Simulation summary

r2SCAN predicts that a Ge_La center in hexagonal lanthanum oxide (M_tot = 0 μ_B at q = +1, M_tot = 1 μ_B at q = 0) (remark: one charge is never the lowest (negative U); this method missed its lab check) has a (1+/0) level relative to the valence band maximum of 3.18 eV and a (1+/0) level's depth below the conduction band minimum of 1.05 eV. HSE06 predicts that OH on S's site in free-standing monolayer SnS (puckered) (remark: the defect holds the carrier little better than the perfect sheet does; an unsure charge correction; such values missed their lab check) has a (1-/2-) level relative to the valence band maximum of 2.64 eV, a (1-/2-) level's depth below the conduction band minimum of -0.41 eV and an ε(-1/-2) − E_vac of -2.57 eV.